crystal & symmetry & system & method & remark & result \\
\hline
ThCu6Al6 & Immm & - & r²SCAN & - & spectral width of the hyperbolic region 0.00 eV; chroma 1; lightness in CIE L*a*b* colour space 83; a* 0.00; CIELAB b* 1; lowest of the three principal plasma energies 4.92 eV \\
SrMg2Bi2 & P-3m1 & - & HSE06 & - & theoretical band-gap energy 1.13 eV \\
Ba3Si6O12N2 & P-3, No. 147 & (0001)-oriented surface & r²SCAN & - & surface energy γ 0.90 J m-2 \\
Mn2FeTaO6 & R3, No. 146 & - & r2SCAN+U & without scattering by spins & κ_ph,a (300 K, r2SCAN+U BTE) 5.58 W m-1 K-1; r2SCAN+U phonon thermal conductivity in the b direction at 300 K from the Boltzmann transport equation 5.58 W m-1 K-1; c-axis lattice thermal conductivity at 300 K from the Boltzmann transport equation with r2SCAN+U 5.50 W m-1 K-1; maximum directional κ_L at 300 K from the r2SCAN+U phonon Boltzmann transport equation 5.58 W m-1 K-1; average lattice thermal conductivity of the isotopically pure crystal at 300 K (BTE, r2SCAN+U) 5.55 W m-1 K-1 \\
T′-phase Sm2CuO4 & - & gap: own & Meep, on r2SCAN & - & best focus (BF) difference between two pitches on the photomask 14.9 nm; dense L/S contrast of the mask 99.8 % \\
AlN & P6_3mc, No. 186 & temperature: 300, grain: 20 & Boltzmann equation in PET-OMAD, on a structure that the potential relaxed and DFT didn't & - & mean LTC in 20 nm grains at 300 K from Boltzmann transport calculations using a machine-learned force field 34.92 W m-1 K-1 \\
In3Se4 & Fd-3m, No. 227 & - & r2SCAN+rVV10 & - & net spin moment 0.00 μB/atom \\
Rb4BaF5 & I4/m, No. 87 & - & r²SCAN & - & K_0 12 GPa \\